1. H₂ on Al-terminated γ-TiAl(110) with 8.8 H nm⁻² preadsorbed, 1.37 nm² cell: rev-vdW-DF2 H-H bond length within the adsorbate 0.75 Å